First-principles data

DFT (r2SCAN) predicts that the (100) surface of Ca6SiO8 (Fm-3m) (remark: with the NH3 split) has a ΔE_ads(NH3) at a metal/metalloid cation site of -0.50 eV.

r2SCAN+U gives the (010) surface of wolframite-type MgMoO4 (P2/c) (on: cation) a ΔE_ads(NH3) at a metal/metalloid cation site of -0.90 eV.

DFT (r2SCAN) predicts that the (1 0 0) surface plane of double perovskite Ba2InNbO6 has a ΔE_ads(NH3) at a metal/metalloid cation site of -0.93 eV.

r2SCAN+U predicts that the (1 0 0) surface plane of Ba5Co5O14 (C2, monoclinic) has a ΔE_ads(NH3) at a metal/metalloid cation site of -0.66 eV.